Simulation summary

rocksalt scandium monoselenide, (110) biaxial strain, ε∥ = +1.5%, ε⊥ = 0
functional: HSE
calculated VBM–CBM gap: 0.00 eV